Calculated properties

Formula, Symmetry, Case, Functional, Remark, Result, experiment
HfZrTi6N8, Fmmm, -, GFN1-xTB (tight binding), -, transverse sound velocity v_t of the polycrystalline aggregate 3.957 km s⁻¹; Debye temperature from elastic constants 622.5 K, -
Hf₄IrAu, "P4/mmm, tetragonal", "(110) surface plane, t_film = 6.8 Å", HSE06 hybrid DFT, -, calculated band gap 0.0 eV, -
ordered HfS₀.₂₅Se₀.₇₅Te, "Pm, monoclinic", "neutral Se antisite on the Te site (site 2 of 4), 24-atom simulation cell, with respect to the elemental phases", rVV10, -, ΔE_f -0.8 eV, -
CdHg₂S₃, "Cc, monoclinic", "S-site P (site 3 of 3), 1 of 18 replaced", r2SCAN meta-GGA, -, substitutional energy 1.7 eV, -
IrCo3Al4, P4/mmm, "neutral Ir vacancy, 32-atom cell", DFT (PBEsol), -, mean radial displacement of the defect's first coordination shell (positive outward) -0.114 angstrom; displacement d_max of the most displaced host atom 0.114 angstrom, -
wurtzite-stannite MgCu₂SiS₄, -, "Mg-site Ni, 1 of 4 replaced", LMBJ, -, total spin magnetic moment of the cell 2 μB; maximum local spin moment 1.510 μB, -
SrPtSn₃, "Fmm2, orthorhombic", -, r2SCAN meta-GGA, -, electronic DOS in a window of about ±0.4 eV centered on the Fermi energy 0.339 states/eV per atom; Voigt–Reuss–Hill shear modulus 20.23 GPa; Hill Young's modulus E_H 55.37 GPa; Voigt-Reuss-Hill Poisson ratio ν_VRH 0.368; aggregate compressional wave velocity V_P 3.470 km s⁻¹; transverse sound velocity v_t of the polycrystalline aggregate 1.583 km s⁻¹, -
SrCu₂AsSb, "P4/nmm, tetragonal", "(100) surface plane, t_film = 8.8 Å", r²SCAN+SOC, -, calculated band gap 0.0 eV, -
Ca₄MgAg₃, "P4/mmm, tetragonal", "Ag-site Li (site 2 of 3), 1 of 12 replaced", r2SCAN meta-GGA, -, length of lattice vector a 5.281 angstrom; lattice parameter c 7.685 angstrom; average distance from the impurity site to the 14 nearest atoms 3.542 angstrom; atomic volume change ΔΩ/Ω_0 1.602 %, -
NaGaCl4, P212121, "Cd substituting for Na, 1 in 4", HSE06 hybrid DFT, "doubtful: the run may have ended in a false, metastable or unconverged electronic or spin state", calculated width of the largest electronic gap close to E_F 3.599 eV; calculated electronic gap between occupied and empty levels 0.000 eV; total spin magnetic moment of the cell 0.333 μB; maximum local spin moment 0.161 μB, -
PdSn, -, "film, in (110) orientation,, thickness ≈ 10 Å", HISS, -, electron work function 4.6 eV, -
Ru₃Pt₂Ni, "P3m1, trigonal", -, r2SCAN meta-GGA, -, elastic stiffness coefficient c33 464.6 GPa; elastic stiffness coefficient c44 80.23 GPa; Voigt-Reuss-Hill Poisson ratio ν_VRH 0.339; aggregate compressional wave velocity V_P 5.319 km s⁻¹; transverse sound velocity v_t of the polycrystalline aggregate 2.628 km s⁻¹; Debye temperature from elastic constants 366.9 K, -
Cu2O, Pn-3m, "(311) surface, 5.1 Å film", HSE06 hybrid DFT, -, calculated minimum direct band gap 2.055 eV, "bulk Cu2O (Pn-3m): band gap = 2.17 eV (300 K, direct)"
TiMn2Ga3, -, "(100) film, about 8 Å thick ({110} on the underlying tetragonal axes)", SOGGA, doubtful, net magnetization 0.8 Bohr magnetons per atom, -
Ba₂MgO₃, "C2/c, monoclinic", "(001) surface plane, t_film = 12.5 Å", SG4, -, ionisation energy 4.0 eV, -
Ir₂ZnAl, "Fm3̄m, cubic", "(110) surface plane, t_film = 10.6 Å", r²SCAN+SOC, -, calculated band gap 0.0 eV, -
Nb₂WSe₂Te₄, "P3m1, trigonal", "neutral W antisite on the Te site (site 4 of 4), 36-atom simulation cell, with respect to the elemental phases", TM, doubtful: it includes the strain energy of another functional's geometry, ΔE_f 3.9 eV, -
Sc₂S₃, "C2/c, monoclinic", "(010) surface plane, t_film = 5.4 Å", r2SCAN meta-GGA, -, surface energy 0.6 J/m², -
Nb₂CN, "Imm2, orthorhombic", -, r2SCAN meta-GGA, -, electronic DOS in a window of about ±0.2 eV centered on the Fermi energy 0.500 states/eV per atom; avg. Fermi velocity v_F 3.519 10⁵ m/s, -
Sr2SbBr, I41/amd, "(101) surface, 17.5 Å film", HSE06 hybrid DFT, -, EA 1.5 eV, -
Sr₂PrSbO₆, "P2₁/c, monoclinic", -, PBEsol+SOC, doubtful, maximum local spin moment 1.773 μB; maximum absolute site-resolved orbital moment m_orb 1.324 μB, -
Y₅Sb₃, "P6₃/mcm, hexagonal", "Sb-site As, 1 of 12 replaced", r2SCAN meta-GGA, -, length of lattice vector a 8.945 angstrom; lattice parameter c 6.320 angstrom; average distance from the impurity site to the 11 nearest atoms 3.269 angstrom; atomic volume change ΔΩ/Ω_0 -1.098 %, -
MgY3Ir3Zn2, Amm2, "(010) surface, 12.2 Å film", HSE06 hybrid DFT, -, electron work function 2.9 eV, -
ordered Ga₀.₄Al₀.₆N, "C2/m, monoclinic", "N-site C (site 2 of 3), 1 of 20 replaced", DFT (PBEsol), doubtful, total spin magnetic moment of the cell 0.368 μB; maximum local spin moment 0.092 μB, -
Co₂Au₁₀InSn₃, "Cm, monoclinic", -, HSE06 hybrid DFT, -, calculated band gap 0.0 eV, -
MoNi₂, "I4/mmm, tetragonal", "(001) surface plane, t_film = 16.1 Å", DFT (PBEsol), -, electron work function 4.3 eV, -
Sc₂BiS, "R3̄m, rhombohedral", -, r²SCAN+SOC, -, electronic DOS in a window of about ±0.2 eV centered on the Fermi energy 0.527 states/eV per atom; avg. Fermi velocity v_F 4.261 10⁵ m/s, -
TiNi₃Ge₂, "P6₃/mmc, hexagonal", "Ge-site Sn, 1 of 12 replaced", r2SCAN meta-GGA, -, length of lattice vector a 4.023 angstrom; lattice parameter c 10.92 angstrom; average distance from the impurity site to the 10 nearest atoms 2.664 angstrom; atomic volume change ΔΩ/Ω_0 1.556 %, -
Ca4MgTe5, R-3m, -, DFT (PBEsol), -, ΔE_f -1.5 eV atom⁻¹, -
Ge5Si2, Cm, "neutral Si vacancy (site 2 of 4), 42-atom cell, Ge-rich", r2SCAN meta-GGA, doubtful, ΔE_f 3.0 eV, -
ZrNi4P2, P42/mnm, "(001) surface, 7.1 Å film", r2SCAN meta-GGA, -, surface energy 2.1 J/m², -
Ni3Sn-type Ti₃In, -, "In-site Hg, 1 of 6 replaced", MS-B86bl, "doubtful: the average over energy may be far from the value at the Fermi level itself, and can even change the other way", electronic DOS in a window of about ±0.4 eV centered on the Fermi energy 1.236 states/eV per atom, -